DFT results

Compound	Symmetry	System	Functional	Remark	Density of states within about 0.4 eV of the Fermi level [states/eV per atom]
CsHg	P$\bar{1}$	substitutional zinc impurity at the mercury site (9-fold site), sublattice concentration 1/16	DFT-PBEsol	-	0.703
Mg$_3$Sc$_4$Ru	P4/mmm	neutral hydrogen interstitial, 32-site supercell	BEEF-vdW	-	0.840
Ni$_2$SnAs	Pmmn	substitutional germanium impurity at the tin site, sublattice concentration 1/8	DFT-PBEsol	-	0.515
Zr4SnC2Se	P-6m2	-	BLYP	doubtful	0.310
CuSbTe	P213	I substituting for Te, 1 in 8	DFT-HSE06	-	0.478
Ti$_4$Ir$_{27}$Rh	Cmmm	-	optB86b-vdW	-	0.774
HfZrAg	P4/nmm	-	DFT-r2SCAN	-	0.884
IrPt$_7$	Fm$\bar{3}$m	neutral hydrogen interstitial, 32-site supercell	r2SCAN+SOC	-	1.300
ordered TaMo<sub>0.5</sub>W<sub>0.5</sub>Ir<sub>3</sub>Co<sub>3</sub>	Imm2	-	mTASK	doubtful: the cells may be in different spin or electronic states, so their differences needn't come from the stated change	0.655
Sc$_6$ZnIn	P4/mmm	substitutional cadmium impurity at the zinc site, sublattice concentration 1/4	DFT-PBEsol	-	1.384
HfSnS$_2$Te$_2$	P$\bar{3}$m1	substitutional iodine impurity at the sulfur site, sublattice concentration 1/8	r2SCAN+rVV10	-	0.279
Rh$_6$Mg$_4$InGa	I4/mmm	-	optB88-vdW	-	0.462
Sr$_4$PSe$_2$	P2$_1$/m	-	SOGGA	-	0.458
TiV$_2$Mn	Immm	-	DFT-r2SCAN	-	0.976
Hf3Pd3Zn2	P63/mcm	In substituting for Pd, 1 in 12	r2SCAN-L	-	0.577
Sc2GeS	R-3m	-	DFT-PBEsol	-	0.348
Al$_2$B$_3$As$_3$Sb$_2$	C2	substitutional germanium impurity at the aluminum site (site 2 of 2), sublattice concentration 1/10	DFT-r2SCAN	-	0.186
HfRh$_6$Sn	P4/mmm	substitutional bismuth impurity at the tin site, sublattice concentration 1/4	HSEsol	-	0.446
YAu$_2$Ga$_2$	I4/mmm	-	WC	-	0.458
Ti3WZn2	P4/mmm	Hg substituting for Zn, 1 in 8	DFT (LDA)	-	0.907
CdSc$_2$In	C2/m	-	DFT (LDA)	-	0.801
RhPd2In4	I4/mmm	neutral Rh-on-Pd antisite, 28-atom cell	DFT-PBEsol	-	0.481
Zr$_6$AuGa	Pm$\bar{3}$	neutral zirconium antisite on the gold site, 32-site supercell	DFT-HSE06	-	0.822
Ir$_3$RhAl$_6$	P3m1	neutral aluminum monovacancy (site 1 of 6), 30-site supercell	optB88-vdW	-	0.440